Simulation summary

We ran PBE on a substitutional Bi impurity at the Nb site (Bi<sub>Nb</sub>) in a sheet of NbSe<sub>2</sub> (niobium(IV) selenide) (25% Bi-doped) and found that its workfunction is 5.5 eV.